Calculated properties

compound & functional & remark & segregation energy from its most stable site in bulk Al (negative if bound) [eV] \\
\hline
Mg diffusion along the Σ3(112)[1-10] symmetric tilt GB in fcc Al & r²SCAN & this method missed its lab check & -0.23 \\